Computed values

Task: estimate the vdW-DF-cx result for the (100) surface of Hf2Au2In (space group P42/mnm) (11.2 Å film) (remark: doubtful: it includes the strain energy of another functional's geometry).
Answer: surface energy per unit area 2.18 J/m²

Q: What does HSE06 give for the MoPt3(110) surface (space group #47) (6.8 Å slab) (remark: doubtful: it includes the strain energy of another functional's geometry)?
A: The surface energy per unit area is 2.04 J/m².

Q: What does optB88-vdW give for the (100) surface of AuSnAs (space group C2) (10.0 Å film)?
A: The surface energy per unit area is 0.53 J/m².

Q: What does PBEsol give for the Nb3Al2(100) surface (space group #127) (7.0 Å slab)?
A: The surface energy per unit area is 2.61 J/m².

Task: estimate the PBEsol result for the HfGeSe(100) surface (space group #129) (7.4 Å slab).
Answer: surface energy per unit area 1.36 J/m²

Q: What does r2SCAN+SOC give for the Au5Ag2In3(001) surface (space group #15) (7.7 Å slab) (remark: doubtful: it includes the strain energy of another functional's geometry)?
A: The surface energy per unit area is 0.81 J/m².

Q: What does PET-OMat-S (machine-learned potential) give for the Tl2ReCl2Br4(110) surface (space group #12) (11.5 Å slab) (remark: not the ground state)?
A: The surface energy per unit area is 0.02 J/m².

Q: What does HSE06 give for the (100) surface of Cu2InAlTe4 (space group I-4) (15.2 Å film)?
A: The surface energy per unit area is 0.59 J/m².

Q: What does PBEsol give for the Ir2Co(100) surface (space group #12) (14.0 Å slab)?
A: The surface energy per unit area is 3.31 J/m².

Q: What does PBEsol give for the Mg2YAg(110) surface (space group #216) (12.4 Å slab)?
A: The surface energy per unit area is 1.02 J/m².

Task: estimate the PBEsol result for the MgY2F8(001) surface (space group #12) (12.9 Å slab).
Answer: surface energy per unit area 0.66 J/m²

Task: estimate the HSE06 result for the (001) surface of Ba2Se3 (space group P-1) (6.5 Å film).
Answer: surface energy per unit area 0.26 J/m²

Q: What does MACE-MPA-0 (machine-learned potential) give for the CaFeCoC2(100) surface (space group #119) (10.2 Å slab)?
A: The surface energy per unit area is 1.85 J/m².

Q: What does HISS give for the IrCo3Ni2(11-20) surface (space group #156) (7.7 Å slab) (remark: doubtful: it includes the strain energy of another functional's geometry)?
A: The surface energy per unit area is 1.55 J/m².

Q: What does PBEsol give for the Ti5VRh6(001) surface (space group #71) (18.1 Å slab)?
A: The surface energy per unit area is 2.42 J/m².

Q: What does SCAN+rVV10 give for the (100) surface of Fr4RbBr5 (space group Immm) (5.1 Å film) (remark: doubtful: it includes the strain energy of another functional's geometry)?
A: The surface energy per unit area is 0.20 J/m².

Task: estimate the HSE06 result for the Y5PtZn4(101) surface (space group #123) (6.9 Å slab) (remark: doubtful: it includes the strain energy of another functional's geometry).
Answer: surface energy per unit area 1.25 J/m²

Task: estimate the LDA result for the (100) surface of Ir2PdSi2 (space group P4/mbm) (17.5 Å film) (remark: doubtful: it includes the strain energy of another functional's geometry).
Answer: surface energy per unit area 2.45 J/m²

Q: What does r2SCAN give for the (100) surface of SrCa2Cu9 (space group C2/m) (12.6 Å film)?
A: The surface energy per unit area is 0.96 J/m².

Task: estimate the PET-OMAD-S (machine-learned potential) result for the ordered HgS0.5Se0.5(110) surface (space group #122) (8.5 Å slab).
Answer: surface energy per unit area 0.19 J/m²

Q: What does MS-PBEl give for the (110) surface of InSn2Te4 (space group I-42d) (7.4 Å film) (remark: doubtful: it includes the strain energy of another functional's geometry)?
A: The surface energy per unit area is 0.19 J/m².

Task: estimate the MACE-MPA-0 (machine-learned potential) result for the IrPdSi2(110) surface (space group #26) (9.0 Å slab).
Answer: surface energy per unit area 1.39 J/m²

Task: estimate the HSEsol result for the (0001) surface of Pd (space group R-3m) (20.4 Å film) (remark: doubtful: it includes the strain energy of another functional's geometry).
Answer: surface energy per unit area 1.46 J/m²
In experiments on Pd (fcc, Fm-3m), the mean surface energy is 2.1 J/m².

Task: estimate the rev-vdW-DF2 result for the ordered Ba0.5Ca1.5Ge(110) surface (space group #26) (8.6 Å slab) (remark: doubtful: it includes the strain energy of another functional's geometry).
Answer: surface energy per unit area 0.75 J/m²